Simulation summary

Be3Cd2Zn2S7 in R3m; HLE16; direction-averaged hole mass mh (harmonic mean): 1.010 m_0